r²SCAN molecular dynamics predicts that the recoil ejection of N from the surface of GaN(0001), with OH on three in four of the top Ga atoms and H2O on the rest (kick along the outward normal to the N atom, which has 4 N-Ga bonds to the surface and lies 2.95 Å below the highest atom, 1.05 nm² cell at 0 K) (remark: not checked against measurements) has an outward kinetic energy of escaped nitrogen (estimated, 11.95 eV recoil) of 0.30 eV and an outward kinetic energy of escaped nitrogen (estimated, 12.84 eV recoil) of 1.58 eV.